| Crystal | Symmetry | System | observed | Functional | Remark | Result |
|---|---|---|---|---|---|---|
| ZnS2 | Pa-3 | (001) slab, 6.0 Å film | - | PW91 | - | specific surface energy 0.24 J/m2 |
| Sb2SeTe2 | R3m | freestanding sheet, 3 layers | - | PBE+D3(BJ) | - | avg. NN distance rNN 2.948 Å; thickness between the outermost atoms 26.75 Å; average interlayer spacing 9.757 Å |
| wolframite-type InTaO4 | - | - | - | r2SCAN meta-GGA | - | computed Eg (direct) 4.439 eV |
| TiIrSi2 | P2_1/m | (010) slab, 6.0 Å film | - | GGA-PBE | - | average DOS within approximately ±0.2 eV of the Fermi level 0.704 states/eV per atom |
| Cu2WS4 | - | As_S in a sheet, 12.5% As | - | HSE03 | doubtful | IP 5.95 eV |
| theta-Al2O3 | - | (100) slab, 17.4 Å film | Al2O3 (amorphous): electron affinity = 3 eV | TPSS | - | E_vac − E_CBM 2.52 eV |
| RuCuAl4 | P4/nmm | - | - | GGA-PBE | - | computed Eg 0.00 eV |
| ordered TiSi0.5Ge0.5 | C2/m | (100) slab, 8.7 Å film | - | WC | - | average DOS within approximately ±0.2 eV of the Fermi level 0.734 states/eV per atom |